layered hexagonal aluminum nitride (space group P63/mmc) by LDA (remark: doubtful: it includes the strain energy of another functional's geometry) => energy of formation -1.64 eV/atom; vs experimental value: AlN (P63mc): formation enthalpy = -76.1 kcal/mol (298 K, dissociation pressure)